Computed values

intermediate in the aqueous cleavage of the Ge-Ge bond of GeH-Ge at a corner of a ten-atom cage cut from germanium and capped with H, as on a (111) face (a cluster model of germanium) by water, 3 further explicit waters, in pure water, direct path with no adduct; at this point: with the bond broken and a new group on the center / B3LYP-D4/C-PCM / distance between the central Ge and the leaving Ge 3.420 Å / internuclear separation R(Ge–O) of the new bond 2.272 Å / angle between the newly bound group and the leaving group at the reaction center 166 degrees